{"formula": "gas-phase reaction MoO2Br2 + SiH3NHSiH3 → MoO(N(SiH3)2)(OH)Br2", "case": "second reactant: a molecular model of an imide bridge; surface modeled: silicon nitride", "xc": "ωB97X-D3(BJ)", "Hirshfeld charge q_Mo in reactant 1 [e]": 0.83, "H–N bond length (reacting bond, second reactant) [Å]": 1.01, "Mayer's bond order for the reacting hydrogen-nitrogen bond in the second-listed reactant": 0.91}
{"formula": "Mo(C₆H₆)(CO)₂ + NH₃ → MoH(C₆H₆)(NH₂)(CO)₂ (gas phase, oxidative addition)", "xc": "ωB97X-D3(BJ)", "Hirshfeld charge q_Mo in reactant 1 [e]": 0.32, "N–H bond length (reacting bond, second reactant) [Å]": 1.01, "Mayer's bond order for the reacting nitrogen-hydrogen bond in the second-listed reactant": 1.00, "Hirshfeld charge at the N center of the second reactant [e]": -0.33}
{"formula": "addition reaction MoOCl₃ + H₂ → MoH(OH)Cl₃ in the gas phase", "xc": "ωB97X-D3(BJ)", "Hirshfeld charge q_Mo in reactant 1 [e]": 0.76, "bond length r(H–H) for the reacting bond of reactant 2 [Å]": 0.76, "Mayer bond index of the reacting H–H bond of the second reactant": 1.00}
{"formula": "gas-phase oxidative addition MoCp2 + HI → MoHCp2I", "xc": "ωB97X-D3(BJ)", "Hirshfeld charge q_Mo in reactant 1 [e]": 0.36, "I–H bond length (reacting bond, second reactant) [Å]": 1.61, "Mayer's bond order for the reacting iodine-hydrogen bond in the second-listed reactant": 0.99, "Hirshfeld charge at the I center of the second reactant [e]": -0.06}